DFT results

According to DFT (r2SCAN), a near-interfacial As vacancy in the Al$_2$O$_3$/GaAs(001) heterostructure (Ga-terminated substrate) (d = 4.7 Å from interface 1 on the GaAs side, upper GaAs (001) face with cation termination contacting Al$_2$O$_3$, 4×Ga coordination) (remark: one site in one model; one charge is only metastable; a nearby site is lower; a lower state of another sort isn't counted; the same calculation in HSE06 missed its lab check) has a transition level above valence band of GaAs (+3/+2) of -0.18 eV and a transition level above valence band of GaAs (+3/+1) of -0.32 eV.